crystal & symmetry & case & theory & remark & result \\
\hline
Rb2TeSe2 & No. 36 & - & MS2 & doubtful: it includes the strain energy of another functional's geometry & energy of formation -0.92 eV/atom \\
HfPt3S2Se6 & Cm & neutral Hf interstitial, 24-atom cell & rev-vdW-DF2 & - & calculated gap between filled and empty levels 0.000 eV \\
Al3GaS4I4 & Cm & - & rev-vdW-DF2 & doubtful: it includes the strain energy of another functional's geometry & energy of formation -1.02 eV/atom \\
Pd2AgZn & Fm-3m & neutral Pd-on-Ag antisite, 32-atom cell & HISS & - & density of states within about 0.4 eV of the Fermi level 0.165 states/eV per atom \\
Zr8Ni15PdSb8 & P3m1 & - & r²SCAN & - & density of states within about 0.4 eV of the Fermi level 0.589 states/eV per atom \\
Sc2PtPd & No. 123 & Lu dopant on a Sc site (Lu_Sc), 1 in 16 & HISS & - & density of states within about 0.4 eV of the Fermi level 0.448 states/eV per atom \\
PdCu3Ga3 & No. 176 & - & OFR2 & - & density of states within about 0.4 eV of the Fermi level 0.277 states/eV per atom \\
CoNiGe(10-10) surface & No. 189 & 5.7 Å film & GGA-PBEsol & - & density of states within about 0.2 eV of the Fermi level 1.143 states/eV per atom; spin polarisation near the Fermi level -52.37 %; largest spin moment on one atom 1.049 μB \\
Pt2Te3 & No. 12 & Bi dopant on a Pt site (Bi_Pt) (next to 6 Te), 1 in 12 & r²SCAN & - & lattice constant a 6.992 Å; lattice constant b 4.037 Å; lattice constant c 18.70 Å; mean distance from the doped site to its 6 nearest neighbours 3.032 Å; change in volume per atom 5.342 % \\
Mn2GaGe & I4mm & (110) surface, 5.7 Å film & r²SCAN & - & surface energy 1.12 J/m2 \\
Ca2MnGaO5 & No. 8 & N dopant on an O site (N_O) (next to 1 Ga), 1 in 20 & GGA-PBEsol & - & substitution energy 3.33 eV \\
Fe2CoNi4(110) surface & No. 139 & 3.5 Å film & r²SCAN & - & density of states within about 0.2 eV of the Fermi level 1.030 states/eV per atom; spin polarisation near the Fermi level -70.08 %; largest spin moment on one atom 3.261 μB \\
NaY2AgSe4 & P2/m & neutral Na vacancy, 32-atom cell, from the pure elements & MACE-MPA-0+D3(BJ) (machine-learned potential) & - & defect formation energy 2.31 eV \\
cobalt phosphoselenide & No. 61 & - & HSE & - & bulk modulus 137 GPa \\
copper(I) tetracyanoborate & No. 215 & - & B1WC & - & calculated widest gap near the Fermi level 4.768 eV; calculated gap between filled and empty levels 4.768 eV \\
Hf4CuZn & No. 123 & Fe dopant on a Cu site (Fe_Cu), 1 in 4 & BEEF-vdW & - & density of states within about 0.4 eV of the Fermi level 0.698 states/eV per atom; spin polarisation near the Fermi level -1.94 %; net spin moment of the cell 0.495 μB; largest spin moment on one atom 1.088 μB \\